Computed values

r2SCAN run on Li2BaFeAlAs3 (Pmmn) finished: largest local moment = 2.92 μ_B, μ_0M_s = 0.00 T, spin polarization ratio at the Fermi energy (absolute value) = 0.00 %, energy by which FM order is favored over the best competing order = -338 meV per magnetic atom
r2SCAN+rVV10 run on CuInSnSiN4 (P21/c) finished: volume = 12.4 Å3/atom